Simulation summary

formula	space group	case	functional	remark	result
monoclinic Hf₂ZrSe₆	C2/m, monoclinic	holes	r²SCAN + SOC	The undoped crystal's own electrons and holes change the coefficient by 10 μV/K or more up to 10¹⁸ per cm³ at 600 K and up to 10¹⁹ at 900 K, and the second set's often at heavier doping and lower temperature too. Those values hang on the gap, and on giving electrons and holes the same relaxation time. r2SCAN usually makes a gap too narrow. HSE06 gives these bands a gap of 0.77 eV	S at carrier concentration 1e+18 cm⁻³ and T = 900 K 1 μV/K
hexagonal NaNbS₂	P6₃/mmc, hexagonal	electrons in the conduction band	r²SCAN + SOC	The undoped crystal's own electrons and holes change the coefficient by 10 μV/K or more up to 10¹⁹ per cm³ at 900 K, and the second set's often at heavier doping and lower temperature too. Those values hang on the gap, and on giving electrons and holes the same relaxation time. r2SCAN usually makes a gap too narrow. HSE06 gives these bands a gap of 1.12 eV	S at carrier concentration 1e+18 cm⁻³ and T = 900 K -281 μV/K
orthorhombic Ca₃Rh₈B₆	Fmmm, orthorhombic	electrons in the conduction band	r²SCAN + SOC	The undoped crystal's own electrons and holes change the coefficient by 10 μV/K or more up to 10²¹ per cm³ at 300 K, up to 10²¹ at 600 K and up to 10²¹ at 900 K, and the second set's often at heavier doping and lower temperature too. Those values, of which some even have their sign reversed, hang on the overlap, and on giving electrons and holes the same relaxation time. r2SCAN can close a real gap	S at carrier concentration 1e+21 cm⁻³ and T = 900 K 3 μV/K
hexagonal WAl₅	P6₃22, hexagonal	electrons in the conduction band	HSE06 + SOC	-	S at carrier concentration 1e+18 cm⁻³ and T = 900 K -1 μV/K; S at carrier concentration 1e+19 cm⁻³ and T = 900 K -1 μV/K
Hf₂InC MAX phase	-	holes	r²SCAN + SOC	The undoped crystal's own electrons and holes change the coefficient by 10 μV/K or more up to 10²¹ per cm³ at 300 K, up to 10²¹ at 600 K and up to 10²¹ at 900 K, and the second set's often at heavier doping and lower temperature too. Those values hang on the overlap, and on giving electrons and holes the same relaxation time. r2SCAN can close a real gap	S at carrier concentration 1e+20 cm⁻³ and T = 900 K 7 μV/K
monoclinic LaAs₂P₃	P2₁/m, monoclinic	electrons in the conduction band	HSE06 + SOC	-	S at carrier concentration 1e+18 cm⁻³ and T = 900 K -6 μV/K
hexagonal YNbN₂	P6₃/mmc, hexagonal	holes	r²SCAN + SOC	The undoped crystal's own electrons and holes change the coefficient by 10 μV/K or more up to 10¹⁸ per cm³ at 300 K, up to 10¹⁹ at 600 K and up to 10²⁰ at 900 K, and the second set's often at heavier doping and lower temperature too. Those values hang on the gap, and on giving electrons and holes the same relaxation time. r2SCAN usually makes a gap too narrow. HSE06 gives these bands a gap of 0.35 eV	S at carrier concentration 1e+18 cm⁻³ and T = 900 K 1 μV/K
rhombohedral Cu₃VTeS₃	R3m, rhombohedral	electrons in the conduction band	HSE06 + SOC	-	S at carrier concentration 1e+18 cm⁻³ and T = 900 K -836 μV/K; S at carrier concentration 1e+19 cm⁻³ and T = 900 K -642 μV/K; S at carrier concentration 1e+20 cm⁻³ and T = 900 K -444 μV/K; S at carrier concentration 1e+21 cm⁻³ and T = 900 K -248 μV/K
α-V₂O₅	-	holes	HSE06 + SOC	-	S at carrier concentration 1e+19 cm⁻³ and T = 900 K 642 μV/K; S at carrier concentration 1e+20 cm⁻³ and T = 900 K 444 μV/K; S at carrier concentration 1e+21 cm⁻³ and T = 900 K 252 μV/K
ZrSe2	P63mc	holes	r²SCAN + SOC	The undoped crystal's own electrons and holes change the coefficient by 10 μV/K or more up to 10¹⁸ per cm³ at 600 K and up to 10¹⁹ at 900 K, and the second set's often at heavier doping and lower temperature too. Those values hang on the gap, and on giving electrons and holes the same relaxation time. r2SCAN usually makes a gap too narrow. HSE06 gives these bands a gap of 0.92 eV	S at carrier concentration 1e+18 cm⁻³ and T = 900 K 20 μV/K
cubic VFeRuAl	F-43m, cubic	holes	HSE06 + SOC	-	S at carrier concentration 1e+18 cm⁻³ and T = 900 K 49 μV/K; S at carrier concentration 1e+19 cm⁻³ and T = 900 K 465 μV/K; S at carrier concentration 1e+20 cm⁻³ and T = 900 K 315 μV/K; S at carrier concentration 1e+21 cm⁻³ and T = 900 K 156 μV/K
HfGeTe	P4/nmm	holes	HSE06 + SOC	-	S at carrier concentration 1e+18 cm⁻³ and T = 900 K -1 μV/K; S at carrier concentration 1e+19 cm⁻³ and T = 900 K -1 μV/K; S at carrier concentration 1e+20 cm⁻³ and T = 900 K -1 μV/K
monoclinic Cu₂GeO₃	Cc, monoclinic	holes	HSE06 + SOC	-	S at carrier concentration 1e+18 cm⁻³ and T = 900 K 797 μV/K; S at carrier concentration 1e+19 cm⁻³ and T = 900 K 605 μV/K; S at carrier concentration 1e+20 cm⁻³ and T = 900 K 407 μV/K; S at carrier concentration 1e+21 cm⁻³ and T = 900 K 211 μV/K
tetragonal NaZnAs	P4/nmm, tetragonal	electrons in the conduction band	HSE06 + SOC	-	S at carrier concentration 1e+18 cm⁻³ and T = 900 K -491 μV/K; S at carrier concentration 1e+19 cm⁻³ and T = 900 K -312 μV/K; S at carrier concentration 1e+20 cm⁻³ and T = 900 K -184 μV/K
Al4SiC4	P63mc	electrons	HSE06 + SOC	-	S at carrier concentration 1e+18 cm⁻³ and T = 900 K -607 μV/K; S at carrier concentration 1e+19 cm⁻³ and T = 900 K -410 μV/K; S at carrier concentration 1e+20 cm⁻³ and T = 900 K -220 μV/K; S at carrier concentration 1e+21 cm⁻³ and T = 900 K -70 μV/K
trigonal Li₂CeP₂	P-3m1, trigonal	electrons in the conduction band	HSE06 + SOC	The electrons are so heavy that they may hop rather than move in bands, which the calculation assumes	S at carrier concentration 1e+18 cm⁻³ and T = 900 K -112 μV/K; S at carrier concentration 1e+19 cm⁻³ and T = 900 K -678 μV/K; S at carrier concentration 1e+20 cm⁻³ and T = 900 K -494 μV/K; S at carrier concentration 1e+21 cm⁻³ and T = 900 K -297 μV/K
Ca3CoScO6	R-3c	holes	HSE06 + SOC	-	S at carrier concentration 1e+18 cm⁻³ and T = 900 K 823 μV/K; S at carrier concentration 1e+19 cm⁻³ and T = 900 K 625 μV/K; S at carrier concentration 1e+20 cm⁻³ and T = 900 K 428 μV/K; S at carrier concentration 1e+21 cm⁻³ and T = 900 K 239 μV/K
monoclinic Ca₄LuO(BO₃)₃	Cm, monoclinic	holes	HSE06 + SOC	-	S at carrier concentration 1e+18 cm⁻³ and T = 900 K 802 μV/K; S at carrier concentration 1e+19 cm⁻³ and T = 900 K 603 μV/K; S at carrier concentration 1e+20 cm⁻³ and T = 900 K 405 μV/K; S at carrier concentration 1e+21 cm⁻³ and T = 900 K 206 μV/K
rhombohedral SnS₂	R-3m, rhombohedral	holes	HSE06 + SOC	-	S at carrier concentration 1e+18 cm⁻³ and T = 900 K 855 μV/K; S at carrier concentration 1e+19 cm⁻³ and T = 900 K 656 μV/K; S at carrier concentration 1e+20 cm⁻³ and T = 900 K 458 μV/K; S at carrier concentration 1e+21 cm⁻³ and T = 900 K 264 μV/K
hexagonal Na₃Bi	P6₃/mmc, hexagonal	holes	HSE06 + SOC	-	S at carrier concentration 1e+19 cm⁻³ and T = 900 K -15 μV/K
tetragonal LaHO	P4/nmm, tetragonal	holes	HSE06 + SOC	-	S at carrier concentration 1e+21 cm⁻³ and T = 900 K 93 μV/K
stannite-type CuZn₂InSe₄	-	holes	HSE06 + SOC	-	S at carrier concentration 1e+18 cm⁻³ and T = 900 K 693 μV/K; S at carrier concentration 1e+19 cm⁻³ and T = 900 K 496 μV/K; S at carrier concentration 1e+20 cm⁻³ and T = 900 K 304 μV/K; S at carrier concentration 1e+21 cm⁻³ and T = 900 K 144 μV/K
orthorhombic BaLaCuSeS₂	Cmcm, orthorhombic	holes	HSE06 + SOC	-	S at carrier concentration 1e+18 cm⁻³ and T = 900 K 722 μV/K; S at carrier concentration 1e+19 cm⁻³ and T = 900 K 524 μV/K; S at carrier concentration 1e+20 cm⁻³ and T = 900 K 330 μV/K; S at carrier concentration 1e+21 cm⁻³ and T = 900 K 157 μV/K
51R-SiC	-	electrons in the conduction band	HSE06 + SOC	-	S at carrier concentration 1e+18 cm⁻³ and T = 900 K -664 μV/K; S at carrier concentration 1e+19 cm⁻³ and T = 900 K -466 μV/K; S at carrier concentration 1e+20 cm⁻³ and T = 900 K -271 μV/K; S at carrier concentration 1e+21 cm⁻³ and T = 900 K -99 μV/K
trigonal LaNb₇O₁₉	P321, trigonal	holes	r²SCAN + SOC	-	S at carrier concentration 1e+18 cm⁻³ and T = 900 K 718 μV/K; S at carrier concentration 1e+19 cm⁻³ and T = 900 K 520 μV/K; S at carrier concentration 1e+20 cm⁻³ and T = 900 K 323 μV/K; S at carrier concentration 1e+21 cm⁻³ and T = 900 K 145 μV/K
Ruddlesden-Popper Ca₄Ti₃O₁₀	-	electrons in the conduction band	r²SCAN + SOC	-	S at carrier concentration 1e+18 cm⁻³ and T = 900 K -702 μV/K; S at carrier concentration 1e+19 cm⁻³ and T = 900 K -504 μV/K; S at carrier concentration 1e+20 cm⁻³ and T = 900 K -308 μV/K; S at carrier concentration 1e+21 cm⁻³ and T = 900 K -136 μV/K
ScAlO3	P21/m	electrons	HSE06 + SOC	-	S at carrier concentration 1e+18 cm⁻³ and T = 900 K -777 μV/K; S at carrier concentration 1e+19 cm⁻³ and T = 900 K -578 μV/K; S at carrier concentration 1e+20 cm⁻³ and T = 900 K -381 μV/K; S at carrier concentration 1e+21 cm⁻³ and T = 900 K -192 μV/K
Cd4Al6O12S	I-43m	holes	HSE06 + SOC	The holes are so heavy that they may hop rather than move in bands, which the calculation assumes	S at carrier concentration 1e+18 cm⁻³ and T = 900 K 918 μV/K; S at carrier concentration 1e+19 cm⁻³ and T = 900 K 719 μV/K; S at carrier concentration 1e+20 cm⁻³ and T = 900 K 521 μV/K; S at carrier concentration 1e+21 cm⁻³ and T = 900 K 322 μV/K
HfRh3B	Pm-3m	electrons	HSE06 + SOC	-	S at carrier concentration 1e+18 cm⁻³ and T = 900 K -35 μV/K; S at carrier concentration 1e+19 cm⁻³ and T = 900 K -44 μV/K
LaRhTeO6	P-31c	electrons	HSE06 + SOC	-	S at carrier concentration 1e+18 cm⁻³ and T = 900 K -820 μV/K; S at carrier concentration 1e+19 cm⁻³ and T = 900 K -622 μV/K; S at carrier concentration 1e+20 cm⁻³ and T = 900 K -424 μV/K; S at carrier concentration 1e+21 cm⁻³ and T = 900 K -224 μV/K
rhombohedral Sb₂TeSe₂	R-3m, rhombohedral	holes	r²SCAN + SOC	The undoped crystal's own electrons and holes change the coefficient by 10 μV/K or more up to 10¹⁹ per cm³ at 600 K and up to 10²⁰ at 900 K, and the second set's often at heavier doping and lower temperature too. Those values, of which some even have their sign reversed, hang on the gap, and on giving electrons and holes the same relaxation time. r2SCAN usually makes a gap too narrow. HSE06 gives these bands a gap of 0.50 eV	S at carrier concentration 1e+18 cm⁻³ and T = 900 K -9 μV/K; S at carrier concentration 1e+19 cm⁻³ and T = 900 K 162 μV/K
orthorhombic K₂PdS₂	Immm, orthorhombic	holes	HSE06 + SOC	-	S at carrier concentration 1e+18 cm⁻³ and T = 900 K 831 μV/K; S at carrier concentration 1e+19 cm⁻³ and T = 900 K 632 μV/K; S at carrier concentration 1e+20 cm⁻³ and T = 900 K 434 μV/K; S at carrier concentration 1e+21 cm⁻³ and T = 900 K 238 μV/K